Simulation summary

Q: What does HSE06-D3(BJ)//r2SCAN+rVV10 give for the reaction Be (adatom) + In (top layer) → Be (top layer) + In (adatom) (an adatom's exchange into the top layer) on clean (11-20) surface of InN (1.40 nm² cell) (remark: not checked against measurements)?
A: The reaction energy is -1.82 eV and the reaction energy (to the product, at the best site found) is -2.20 eV.

Q: What does PBE0-D3(BJ) on r2SCAN+rVV10 geometries give for the reaction Si-C + HF → Si-F + H-C of one molecule with one Si-C bond in hydrogenated amorphous silicon carbonitride (SiCN:H) with 39% H (modelled as Si36N22C28H54) (lowest found in a search over such bonds) (remark: the same calculation in r2SCAN+rVV10 missed its lab check on reaction energies; the glass is a bond-switching model)?
A: The reaction energy (from the free gas and the empty glass, negative if favourable) is -2.48 eV.

Q: What does r2SCAN+rVV10 give for the reaction Zn* + TiCl4(g) → [1 Ti in Zn's place, with 2 Cl adsorbed]* + ZnCl2(g) at a top Zn atom (originally bonded to 3 O) on bare (10-10) surface of wurtzite ZnO (1.34 nm² cell) (remark: not checked against measurements)?
A: The reaction energy of the conversion is -2.59 eV.

Q: What does optB88-vdW on rev-vdW-DF2 geometries give for an ordered monolayer of the phosphonic acid C4H11O3P (R-PO(OH)2 → RPO3* + H2, R = butyl) on pristine Cu(111) (5.21 molecules per nm², 2 per cell) (remark: not checked against measurements; noisy by about 0.05 eV)?
A: The work function of the uncoated surface is 5.08 eV.

Task: estimate the PBEsol ΔSCF on r2SCAN+rVV10 geometries result for an N atom (in a molecule with no bond to the surface; bonded to 2 C and Hf; accepting an H bond from O; one of 3 alike) of intact adsorbed HfCp(NMe2)3 on α-cristobalite SiO2(101) with 4.9 single silanols per nm² (coverage 0.61 per nm²) (remark: not checked against measurements).
Answer: core-level N 1s binding-energy shift (relative to N bonded to 2 C and Hf in gaseous HfCp(NMe2)3) 0.88 eV

Task: estimate the ωB97X-D3(BJ) result for gaseous Co(SiCl3)(CO)3⁻ (doublet, anion of: tricarbonyl(trichlorosilyl)cobalt).
Answer: zero-point energy 0.834 eV

Task: estimate the PBE0-D3(BJ)//ωB97X-D3(BJ) result for the NH2⁻ + HfCl2 fragmentation channel in DEA to gaseous HfCl2(NH2) (remark: not checked against measurements).
Answer: thermochemical threshold energy at 0 K 4.03 eV

Task: estimate the RPBE-D3//r2SCAN+rVV10 result for atomic F adsorbed on hydroxylated rutile SnO2(110), with 4.7 terminal OH and 4.7 bridging OH per nm² (coverage 0.78 per nm², reacted: HF (with H from the surface, unbound)) (remark: not checked against measurements; depends on the slab's thickness; other products may be lower).
Answer: reactive adsorption energy from the gas (negative if exothermic) -1.16 eV